When HfSeH2 (space group R-3m) is calculated with optB88-vdW, the E_f is -0.78 eV per atom. When cobalt palladium germanide (CoPdGe₄) (space group R3̄m) (biaxially strained by -3% in the (0001) plane, cell otherwise fixed) is calculated with DFT-r2SCAN (remark: without LO-TO splitting), the highest optical phonon frequency at Γ is 275 cm-1.